DFT results

Compound & Case & Functional & Remark & Zinc-67 quadrupolar coupling C_Q [MHz] & Quadrupolar asymmetry \\
\hline
InGaZnO₄ in the amorphous state & Zn atom (with a share of the trapped electrons; neighbours O at 1.99, 1.99 and 2.17 Å; nearest metal Ga at 2.43 Å; 4.09 Å from the defect) at interstitial H (charge -1; as a hydroxyl; nearest metals In at 2.5 Å, Ga at 2.6 Å, Ga at 2.7 Å, In at 2.8 Å and Ga at 2.9 Å) & HSE06 on r²SCAN geometries & such values missed their lab check; a learned potential made the glass; metals trap two of the electrons, and in HSE06 such forms are almost never as stable as charge +1 & 27.4 & 0.68 \\